Simulation summary

compound, symmetry, theory, surface energy per unit area [J/m²]
Cu3AsTe4 (112), No. 121, DFT (r2SCAN), 0.3